Calculated properties

amorphous In-Ga oxide (In:Ga = 1:1), H on metal at an O vacancy holding one H (charge +1) | r²SCAN (remark: such values missed their lab check, which had only other elements; a learned potential made the glass; some sites aren't minima in HSE06; some sites include a lasting rearrangement of the glass) | size of the quadrupole coupling C_Q of ²H (mean over 24 sites) 0.065 MHz | size of the quadrupole coupling C_Q of ²H (lowest of 24 sites) 0.038 MHz | size of the quadrupole coupling C_Q of ²H (highest of 24 sites) 0.097 MHz | scatter (1σ) of the size of the quadrupole coupling C_Q of ²H (over 24 sites) 0.016 MHz | size of the quadrupole coupling C_Q of ²H (mean over the 3 sites where it's bonded to 2 Ga) 0.064 MHz | size of the quadrupole coupling C_Q of ²H (mean over the 5 sites where it's bonded to 2 In) 0.055 MHz
amorphous In-Ga oxide (In:Ga = 1:5), hydroxyl's H at interstitial H (charge -1; with two electrons trapped on metals) | HSE06 on r²SCAN geometries (remark: such values missed their lab check, which had only other elements; a learned potential made the glass; some sites may ionize in a larger cell; some sites aren't minima in HSE06; most sites include a lasting rearrangement of the glass; most sites are probably less stable than at charge +1) | size of the quadrupole coupling C_Q of ²H (mean over the 12 sites where its O is bonded to 1 In and 1 Ga) 0.246 MHz | size of the quadrupole coupling C_Q of ²H (mean over the 3 sites where its O is bonded to 1 In and 2 Ga) 0.284 MHz
amorphous In-Ga-Zn-O (In:Ga:Zn = 2:1:2), H on metal at interstitial H (charge -1) | LAK on r²SCAN geometries (remark: such values missed their lab check, which had only other elements; a learned potential made the glass; some sites aren't minima in HSE06; some sites include a lasting rearrangement of the glass; most sites probably have a lower form) | size of the quadrupole coupling C_Q of ²H (mean over the 8 sites where it's bonded to 1 In and 1 Zn) 0.054 MHz | size of the quadrupole coupling C_Q of ²H (mean over the 5 sites where it's bonded to 2 Zn) 0.059 MHz
amorphous In-Ga-Zn-O (In:Ga:Zn = 5:1:3), H on metal at an O vacancy holding one H (charge +1) | HSE06 on r²SCAN geometries (remark: such values missed their lab check, which had only other elements; a learned potential made the glass; some sites aren't minima in HSE06; some sites include a lasting rearrangement of the glass) | size of the quadrupole coupling C_Q of ²H (mean over 18 sites) 0.056 MHz | size of the quadrupole coupling C_Q of ²H (lowest of 18 sites) 0.034 MHz | size of the quadrupole coupling C_Q of ²H (highest of 18 sites) 0.072 MHz | scatter (1σ) of the size of the quadrupole coupling C_Q of ²H (over 18 sites) 0.010 MHz | size of the quadrupole coupling C_Q of ²H (mean over the 3 sites where it's bonded to 1 Ga and 1 Zn) 0.065 MHz | size of the quadrupole coupling C_Q of ²H (mean over the 5 sites where it's bonded to 2 In) 0.060 MHz
a-InGaO (In:Ga = 2:1), H on metal at an O vacancy holding one H (charge -1; with two electrons trapped on metals) | r²SCAN (remark: such values missed their lab check, which had only other elements; a learned potential made the glass; most sites may ionize in a larger cell; some sites aren't minima in HSE06; some sites include a lasting rearrangement of the glass; most sites are probably less stable than at charge +1) | size of the quadrupole coupling C_Q of ²H (mean over 23 sites) 0.064 MHz | size of the quadrupole coupling C_Q of ²H (lowest of 23 sites) 0.031 MHz | size of the quadrupole coupling C_Q of ²H (highest of 23 sites) 0.095 MHz | scatter (1σ) of the size of the quadrupole coupling C_Q of ²H (over 23 sites) 0.019 MHz | size of the quadrupole coupling C_Q of ²H (mean over the 8 sites where it's bonded to 2 In) 0.054 MHz | size of the quadrupole coupling C_Q of ²H (mean over the 11 sites where it's bonded to 1 In and 1 Ga) 0.076 MHz
amorphous In-Zn oxide (In:Zn = 2:1), hydroxyl's H at interstitial H (charge +1) | HSE06 on r²SCAN geometries (remark: such values missed their lab check, which had only other elements; a learned potential made the glass; some sites aren't minima in HSE06; some sites include a lasting rearrangement of the glass) | size of the quadrupole coupling C_Q of ²H (mean over the 10 sites where its O is bonded to 3 In) 0.242 MHz | size of the quadrupole coupling C_Q of ²H (mean over the 3 sites where its O is bonded to 1 In and 1 Zn) 0.268 MHz | size of the quadrupole coupling C_Q of ²H (mean over the 4 sites where its O is bonded to 1 In and 2 Zn) 0.245 MHz
amorphous In-Ga-Zn oxide (In:Ga:Zn = 1:1:4), H on metal at an O vacancy holding one H (charge +1) | LAK on r²SCAN geometries (remark: such values missed their lab check, which had only other elements; a learned potential made the glass; some sites include a lasting rearrangement of the glass) | size of the quadrupole coupling C_Q of ²H (mean over the 3 sites where it's bonded to 3 Zn) 0.039 MHz
a-GaZnO (Ga:Zn = 1:2), hydroxyl's H at interstitial H (charge +1) | r²SCAN (remark: such values missed their lab check, which had only other elements; a learned potential made the glass; most sites include a lasting rearrangement of the glass) | size of the quadrupole coupling C_Q of ²H (mean over 27 sites) 0.236 MHz | size of the quadrupole coupling C_Q of ²H (lowest of 27 sites) 0.121 MHz | size of the quadrupole coupling C_Q of ²H (highest of 27 sites) 0.293 MHz | scatter (1σ) of the size of the quadrupole coupling C_Q of ²H (over 27 sites) 0.045 MHz | size of the quadrupole coupling C_Q of ²H (mean over the 7 sites where its O is bonded to 1 Ga and 1 Zn) 0.213 MHz | size of the quadrupole coupling C_Q of ²H (mean over the 6 sites where its O is bonded to 1 Ga and 2 Zn) 0.208 MHz
am-In$_2$O$_3$, H on metal at an O vacancy holding one H (charge -1; with two electrons trapped on metals) | HSE06 on r²SCAN geometries (remark: such values missed their lab check, which had only other elements; a learned potential made the glass; most sites may ionize in a larger cell; some sites aren't minima in HSE06; some sites include a lasting rearrangement of the glass; most sites are probably less stable than at charge +1) | size of the quadrupole coupling C_Q of ²H (mean over 9 sites) 0.047 MHz | size of the quadrupole coupling C_Q of ²H (lowest of 9 sites) 0.036 MHz | size of the quadrupole coupling C_Q of ²H (highest of 9 sites) 0.065 MHz | scatter (1σ) of the size of the quadrupole coupling C_Q of ²H (over 9 sites) 0.010 MHz | size of the quadrupole coupling C_Q of ²H (mean over the 4 sites where it's bonded to 1 In) 0.051 MHz | size of the quadrupole coupling C_Q of ²H (mean over the 4 sites where it's bonded to 2 In) 0.046 MHz